Calculated properties

intermetallic Pt8Cu (I4/mmm, tetragonal) by SOGGA (remark: doubtful: it includes the strain energy of another functional's geometry) → formation energy -0.03 eV/atom